{"formula": "O vacancy with one extra N atom near the interface between (001)-oriented bixbyite In2O3 and an amorphous Al2O3 overlayer", "case": "located in bixbyite-type In2O3 at a distance of 2.4 Å from interface 1", "xc": "HISS", "remark": "one site in one model; a metastable level in HSE06; the defect moves or rebonds away from this site; includes a wider rearrangement of the stack; the same calculation in HSE06 missed its lab check", "ε(+3/+2) − E_VBM of bixbyite In2O3 [eV]": 2.78}
{"formula": "adsorbed Sb monomer at a type-B step (triangular microfacet) on Rh(111)", "xc": "transition-state theory on RPBE with PBEsol's prefactor", "remark": "the same calculation in r2SCAN+rVV10 missed its lab check on barriers", "step-down hop rate per path at 25 °C [s⁻¹]": 63, "step-down hop rate per path at 100 °C [s⁻¹]": 8000, "step-down hop rate per path at 250 °C [s⁻¹]": 2e+06, "step-down hop rate per path at 400 °C [s⁻¹]": 4.3e+07}
{"formula": "SiCl3OC(CH3)(CHC(CH3)(O))* → acac* + SiCl3* over NiSi(010), Ni/Si termination, axes b < a < c", "case": "acac: acetylacetonate", "xc": "optB88-vdW//rev-vdW-DF2", "remark": "the same calculation in rev-vdW-DF2 missed its lab check; a lower, chelated state may have been missed; the path may rise further; only an estimate, as no saddle converged", "transition-state energy relative to the adsorbed reactant [eV]": 0.47}
{"formula": "monolayer of PbTe isostructural with SnS", "case": "initialized with a polar distortion and relaxed", "xc": "LDA", "remark": "not checked against measurements; it has no polar well", "in-plane lattice constant along armchair [Å]": 4.513, "lattice constant along the zigzag direction [Å]": 4.513, "thickness d (outermost atomic plane to outermost atomic plane) [Å]": 3.29, "polar displacement of the metal atoms along the armchair direction [Å]": 0.000}